Task: estimate the RPBE on r2SCAN+rVV10 geometries result for one Bi atom on free-standing pristine monolayer 1T-ZrS2 (remark: not checked against measurements; may not be converged).
Answer: through-sheet diffusion barrier from the deepest site 3.05 eV